Computed values

formula; functional; length of the reacting V–Cl bond in the first reactant [Å]; V–Cl Mayer bond order in the first reactant (reacting bond); Hirshfeld charge of V in the first reactant [e]; length of the reacting H–O bond in the second reactant [Å]; MBO(H–O) for the reacting bond in the second reactant
the gas-phase protolysis VCl4 + CH3OH → V(CH3O)Cl3 + HCl; ωB97X-D3(BJ); 2.12; 1.20; 0.34; 0.96; 0.98